First-principles data

Task: estimate the transition-state theory on r2SCAN+rVV10 result for the reaction Si-H + HF → Si-F + H2 of one molecule with one Si-H bond in hydrogenated amorphous silicon carbonitride (SiCN:H) with 39% H (modelled as Si36N22C28H54) (at one 1.47 Å bond picked as typical, with the attacked Si bonded to 1 H and 3 N, and the leaving H to 1 Si) (remark: not checked against measurements; the glass is a bond-switching model; no tunnelling or back reaction).
Answer: decadic logarithm of the kinetic prefactor in s⁻¹ with the zero-point vibrational term at 900 °C 12.9

Task: estimate the transition-state theory on r2SCAN+rVV10 result for the reaction Ti-O + NH3 → Ti-NH2 + H-O of one molecule with one Ti-O bond in TiO₂ in the amorphous state (attack at the Ti of one TiO5 unit, 1.82 Å bond taken as typical, leaving O shared by 2 Ti with a bridging angle of 146°) (remark: not checked against measurements; a learned potential made the glass; other bonds change too; the attacked bond doesn't fully break; no tunnelling or back reaction).
Answer: decadic logarithm of the kinetic prefactor in s⁻¹ with the zero-point vibrational term at 25 °C 15.1, decadic logarithm of the kinetic prefactor in s⁻¹ with the zero-point vibrational term at 400 °C 13.8 and decadic logarithm of the kinetic prefactor in s⁻¹ with the zero-point vibrational term at 900 °C 13.5

Q: What does transition-state theory on r2SCAN+rVV10 give for the reaction Si-O + HCl → Si-Cl + H-O of one molecule with one Si-O bond in organosilicate glass (SiCOH) with CH3/Si = 2/3 (Si₂₇C₁₈O₄₅H₅₄ model) (at one 1.64 Å bond selected for a low product energy, attacked Si coordinated by 3 O and 1 C, leaving O by 2 Si, Si–O–Si angle 140°) (remark: not checked against measurements; the glass is a bond-switching model; rough, as the saddle's unstable mode wasn't resolved; no tunnelling or back reaction)?
A: The decadic logarithm of the kinetic prefactor in s⁻¹ with the zero-point vibrational term at 25 °C is 10.9, the log10(k/s⁻¹) at 400 °C, with the molecule already next to the bond is 2.3, the log10 of the reaction rate per bond in s⁻¹ at 400 °C, in equilibrium with the gas at 1 bar is -3.1, the decadic logarithm of the kinetic prefactor in s⁻¹ with the zero-point vibrational term at 400 °C is 11.4, the log10(k/s⁻¹) at 900 °C, with the molecule already next to the bond is 6.3 and the log10 of the reaction rate per bond in s⁻¹ at 900 °C, in equilibrium with the gas at 1 bar is 0.5.

Q: What does transition-state theory on r2SCAN+rVV10 give for the reaction Si-H + HF → Si-F + H2 of one molecule with one Si-H bond in amorphous hydrogenated silicon carbide (a-SiC:H) containing 42 at.% hydrogen (Si₄₀C₄₄H₆₀ model) (one typical site, r(Si–H) = 1.51 Å, CN of attacked Si = 1 H + 3 C, CN of leaving H = 1 Si) (remark: not checked against measurements; the glass is a bond-switching model; no tunnelling or back reaction)?
A: The decadic logarithm of the kinetic prefactor in s⁻¹ with the zero-point vibrational term at 25 °C is 13.1, the log10(k/s⁻¹) at 400 °C, with the molecule already next to the bond is 0.4, the log10 of the reaction rate per bond in s⁻¹ at 400 °C, in equilibrium with the gas at 1 bar is -3.4, the decadic logarithm of the kinetic prefactor in s⁻¹ with the zero-point vibrational term at 400 °C is 12.4, the log10(k/s⁻¹) at 900 °C, with the molecule already next to the bond is 5.3 and the log10 of the reaction rate per bond in s⁻¹ at 900 °C, in equilibrium with the gas at 1 bar is 0.5.

Q: What does transition-state theory on r2SCAN+rVV10 give for the reaction B-O + NH3 → B-NH2 + H-O of one molecule with one B-O bond in Si₃₀B₈O₇₂ model of borosilicate glass with four B for every 15 Si (at a representative 1.36 Å B–O bond, attacked B coordinated by 3 O, leaving O by 1 B and 1 Si, B–O–Si angle 125°) (remark: not checked against measurements; the glass is a bond-switching model; no tunnelling or back reaction)?
A: The decadic logarithm of the kinetic prefactor in s⁻¹ with the zero-point vibrational term at 900 °C is 13.8.

Q: What does transition-state theory on r2SCAN+rVV10 give for the reaction Si-O + HF → Si-F + H-O of one molecule with one Si-O bond in amorphous Si₄₄O₆₆ cell representing SiOₓ at x = 1.5 (at one 1.65 Å bond picked for a low product, with the attacked Si bonded to 2 O and 2 Si, and the leaving O to 2 Si at an angle of 153° to the bond) (remark: not checked against measurements; the glass is a bond-switching model; no tunnelling or back reaction)?
A: The decadic logarithm of the kinetic prefactor in s⁻¹ with the zero-point vibrational term at 25 °C is 12.9, the log10(k/s⁻¹) at 400 °C, with the molecule already next to the bond is 5.5, the log10 of the reaction rate per bond in s⁻¹ at 400 °C, in equilibrium with the gas at 1 bar is 2.0, the decadic logarithm of the kinetic prefactor in s⁻¹ with the zero-point vibrational term at 400 °C is 12.2, the log10(k/s⁻¹) at 900 °C, with the molecule already next to the bond is 8.1 and the log10 of the reaction rate per bond in s⁻¹ at 900 °C, in equilibrium with the gas at 1 bar is 3.5.

Task: estimate the transition-state theory on r2SCAN+rVV10 result for the reaction Si-C + H2 → Si-H + H-C of one molecule with one Si-C bond in amorphous silicon oxycarbide with 9% C and no H (modelled as Si42C10O64) (at one 1.92 Å bond picked as typical, with the attacked Si bonded to 2 O and 2 C, and the leaving C to 4 Si at angles of 100°, 110° and 113° to the bond) (remark: not checked against measurements; the glass is a bond-switching model; other bonds change too; no tunnelling or back reaction).
Answer: decadic logarithm of the kinetic prefactor in s⁻¹ with the zero-point vibrational term at 25 °C 14.0, log10(k/s⁻¹) at 400 °C, with the molecule already next to the bond 1.6, log10 of the reaction rate per bond in s⁻¹ at 400 °C, in equilibrium with the gas at 1 bar -16.9, decadic logarithm of the kinetic prefactor in s⁻¹ with the zero-point vibrational term at 400 °C 13.4, log10(k/s⁻¹) at 900 °C, with the molecule already next to the bond 6.4 and log10 of the reaction rate per bond in s⁻¹ at 900 °C, in equilibrium with the gas at 1 bar -7.0

Q: What does transition-state theory on r2SCAN+rVV10 give for the reaction Si-CH3 + NH3 → Si-NH2 + CH4 of one molecule with one Si-CH3 bond in organosilicate glass (SiCOH) with one methyl group to each Si (modelled as Si22C22O33H66) (at one 1.84 Å bond picked for a low transition state, with the attacked Si bonded to 3 O and 1 C, and the leaving C to 3 H and 1 Si at angles of 110°, 111° and 113° to the bond) (remark: not checked against measurements; the glass is a bond-switching model; no tunnelling or back reaction)?
A: The decadic logarithm of the kinetic prefactor in s⁻¹ with the zero-point vibrational term at 900 °C is 12.5.